At the DFT (PBE) level, CsLuS2 (P63/mmc) shows a net spin moment of 0.00 μB per atom. At the DFT (r2SCAN) level, Re5Ni (P-62m) shows a net spin moment of 0.00 μB per atom.